LAK on r2SCAN geometries gives an H atom (neighbours In at 2.02 Å (which has 4 O), In at 2.13 Å (5 O), In at 2.21 Å (5 O); nearest O at 2.83 and 2.85 Å) at an O vacancy holding one H (charge +1; as H on metal; the missing O was bonded to 3 In; nearest metals In at 2.1 Å, In at 2.1 Å, In at 2.2 Å, Zn at 2.9 Å and Ga at 3.4 Å) in a-InGaZnO4 model prepared by cooling at 3 K/ps (remark: such values missed their lab check, which had only other elements; a learned potential made the glass) a quadrupole coupling C_Q of ²H of -0.029 MHz and a field-gradient asymmetry η of 0.45. r2SCAN with HSE06 band edges gives a Sn atom occupying a C lattice site in B4C (space group Cm) (site 2a, first shell 6 × B at 1.74 Å on average, μi = μi(elemental)) (remark: not converged with the cell's size; not checked against measurements) a formation energy with Fermi level in mid gap of 6.22 eV and a most stable charge with Fermi level in mid gap of 0.00 e. DFT-PBEsol predicts that the band of the Ge-H stretch of GeH bonded to three Ge (9 modes per cell) on Ge(111):H with one H on every atop site (1.2 nm² per periodic cell) has a harmonic wavenumber (intensity-weighted mean) of 1996 cm-1. transition-state theory on r2SCAN+rVV10 gives the reaction [C2H3O2]* + Ru(tmm)(CO)3 → [C2H3O2]Ru(tmm)(CO)2* + CO (Ru(tmm)(CO)3 = tricarbonyl(trimethylenemethane)ruthenium) at a full inhibitor layer of acetic acid (bound by AcOH + OH* → C2H3O2* + H2O; 5.4 per nm²) on amorphous Al2O3 film surface with an areal OH density of 7.2/nm² (1.11 nm² supercell, gas pressure 10 Pa) (remark: not checked against measurements; an unconfirmed saddle; one patch of a glass that a learned potential made; the reference layer relaxed to a lower form; the slab has a lower form; with estimated vibrations) a log10 of the net rate per site in s⁻¹, ignoring competing reactions (150 °C) of -16.2, a log10 of the net rate per site in s⁻¹, ignoring competing reactions (250 °C) of -13.4 and a log10 of the net rate per site in s⁻¹, ignoring competing reactions (350 °C) of -11.5. ωB97X-D3(BJ) predicts that gaseous Ti(NCO)(OMe)3⁺ (doublet, cation of: (isocyanato)trimethoxotitanium) has a largest O-Ti-O angle of 115 degrees. DLPNO-CCSD(T)/CBS//B3LYP-D4 plus ωB97M-V/SMD solvation gives the two-HF pathway for Si–N cleavage of the silicon nitride model cluster SiF3-NHSiH3 in water (with 3 extra water molecules treated explicitly, 1 mol L⁻¹ preassembled etchant, via an associative pathway) (remark: this method missed its lab check; rough, as its top isn't a saddle; ωB97M-V's Si-N barriers are far below those from measured etch rates) a Gibbs energy barrier at 25 °C (largest rise from the reactants or any minimum reached first) of 40.9 kJ/mol and a log10 of the Eyring rate per bond in s⁻¹ (25 °C, 1 mol/L of preassociated etchant) of 5.6. CCSD(T)//ωB97X-D3(BJ) gives the gas-phase dissociative electron attachment e⁻ + GeH3(iBu) → GeH3⁻ + iBu (remark: not checked against measurements) a thermochemical threshold energy at 0 K of 1.63 eV. r2SCAN+rVV10 predicts that coherently strained V on Fe(100) (1 ML thick) has a work function of 3.66 eV, a shortest distance from the first layer to substrate Fe of 2.44 Å, a Bader charge per atom of the first layer of 0.50 e, a magnitude of the top layer's Hirshfeld spin moment per atom of 2.54 μB and a top layer's d-band centre relative to the Fermi level of 0.58 eV.